Simulation summary

rhombohedral Mg2CrCo3S8 (space group R-3m), neutral chromium-on-cobalt antisite defect (Cr_Co), 28-atom host supercell | r²SCAN (remark: not the ground state) | mean outward shift of the defect site's first shell of neighbours 0.092 Å | largest shift of a host atom 0.095 Å
orthorhombic CaInClBr2 (space group Cmcm), neutral vacancy on the bromine sublattice (V_Br), 30-atom host supercell | r²SCAN+rVV10 | mean outward shift of the defect site's first shell of neighbours 0.054 Å | largest shift of a host atom 0.637 Å
orthorhombic Y3NbO7 (space group C2221), neutral vacancy on the yttrium sublattice (V_Y) (7-fold site), 44-atom host supercell | r²SCAN | mean outward shift of the defect site's first shell of neighbours 0.221 Å | largest shift of a host atom 0.506 Å
IrGe2 (space group Fm-3m), neutral Ir vacancy, 24-atom cell | r²SCAN | mean outward shift of the defect site's first shell of neighbours -0.010 Å | largest shift of a host atom 0.430 Å
Cd2Hg2SSe3 (space group P3m1), neutral S-on-Se antisite (site 1 of 3), 32-atom cell | r²SCAN | mean outward shift of the defect site's first shell of neighbours -0.081 Å | largest shift of a host atom 0.123 Å
trigonal Hf2Zr2NbS10 (space group P3m1), neutral vacancy on the zirconium sublattice (V_Zr) (site 1 of 2), 45-atom host supercell | r²SCAN+D3(BJ) | mean outward shift of the defect site's first shell of neighbours -0.344 Å | largest shift of a host atom 2.117 Å
trigonal Hg5ZnTe6 (space group P3m1), neutral vacancy on the mercury sublattice (V_Hg) (site 5 of 5), 48-atom host supercell | r²SCAN | mean outward shift of the defect site's first shell of neighbours -0.252 Å | largest shift of a host atom 0.273 Å
monoclinic ordered In0.125Ga0.875As (space group Pm), neutral indium-on-gallium antisite defect (In_Ga) (site 2 of 7), 32-atom host supercell | r²SCAN | mean outward shift of the defect site's first shell of neighbours 0.115 Å | largest shift of a host atom 0.143 Å